DFT results

formula	space group	system	method	surface energy [J/m²]
In$_{4}$AlPAs$_{4}$	I$\bar{4}$m2, No. 119	(100)-oriented surface, 6.3 Å thick film	PBEsol	0.66
Ag3Al	P-6m2	(11-20) surface, 8.7 Å film	r2SCAN+SOC	1.11
NiGeO$_{3}$	R$\bar{3}$, No. 148	(11$\bar{2}$0)-oriented surface, 7.4 Å thick film	PET-OMat-S (machine-learned potential)	1.37
Rb$_{2}$GeClBr$_{3}$	Immm, No. 71	(100)-oriented surface, 7.8 Å thick film	HSE06	0.14